BaSrGa2Ge2 in P-3m1 | DFT (r2SCAN) | bulk modulus B$_0$ 48 GPa
Tb₇RhBr₁₂ in #148 | r2SCAN+rVV10 | bulk modulus B$_0$ 18 GPa
rhombohedral AgGaPt$_2$Sc$_4$ in R$\bar{3}$m | DFT (r2SCAN) | bulk modulus B$_0$ 119 GPa
trigonal Bi$_3$Ca$_9$N$_2$ in P$\bar{3}$m1 | r2SCAN+rVV10 | bulk modulus B$_0$ 46 GPa